an O vacancy with added S near the interface of amorphous Al2O3 on amorphous In3GaZn2O8, 0.4 Å into the amorphous Al2O3 from interface 1 by DFT-HSE06 (remark: one site in one model; a metastable level; the glass itself may hold the carrier; the passivant doesn't stay bonded at the defect; includes a wider rearrangement of the stack; its depth differs with its charge; this method missed its lab check) → trap energy ET − EV for the +5/+4 transition, with respect to the a-In₃GaZn₂O₈ valence band 0.88 eV
N interstitial near the amorphous HfO₂/amorphous In₃GaZn₂O₈ interface, 0.6 Å into the amorphous In3GaZn2O8 from interface 2, bonded to 2 O at charge +3, bonded to 2 Hf + 1 In + 1 O at charge -1 by DFT-r2SCAN (remark: one site in one model; a metastable level in HSE06; the glass itself may hold the carrier; includes a wider rearrangement of the stack; not converged with the cell's size; the same calculation in HSE06 missed its lab check) → trap energy ET − EV for the +2/0 transition, with respect to the a-In₃GaZn₂O₈ valence band 1.01 eV